{"compound": "CF3CCF2⁻ + H fragmentation pathway of electron attachment to an isolated CF3CH=CF2 molecule", "system": "parent molecule: 1,1,3,3,3-pentafluoropropene", "method": "r2SCAN-D4//ωB97X-D3(BJ)", "remark": "not checked against measurements", "thermochemical onset at 0 K [eV]": 2.01}
{"compound": "the reaction 31/2 [NiCl2]2(g) + 55/4 SiH4(g) → Ni31Si12(s) + 7/4 SiCl4(g) + 55 HCl(g)", "method": "rev-vdW-DF2", "remark": "this method missed its lab check, putting depositions too far uphill", "electronic energy of reaction [eV]": -56.26, "reaction Gibbs energy at 200 °C with all gaseous species at partial pressures of 1 bar [eV]": -67.78, "reaction Gibbs energy at 300 °C with all gaseous species at partial pressures of 1 bar [eV]": -70.07, "reaction Gibbs energy at 400 °C with all gaseous species at partial pressures of 1 bar [eV]": -72.41}
{"compound": "amorphous In2O3", "system": "O atom (bonded to 4 In; 3.84 Å from the defect) at an O vacancy (charge +2; the missing O was bonded to 3 In; nearest metals In at 2.1 Å, In at 2.5 Å, In at 3.3 Å, In at 3.4 Å and In at 3.5 Å)", "method": "LAK on r2SCAN geometries", "remark": "such values missed their lab check; a learned potential made the glass; includes a lasting rearrangement of the glass", "¹⁷O C_Q [MHz]": -3.14}
{"compound": "iPrOH adsorbed on bare cubic TaN(100), distorted", "system": "molecular adsorption, coverage 0.65 nm⁻²", "method": "r2SCAN+rVV10", "remark": "the thin slab distorts; the surface is metastable, as it has a lower form", "net atoms-in-molecules (Bader) charge on the adsorbate [e]": -0.02, "Δφ upon adsorption [eV]": -0.54}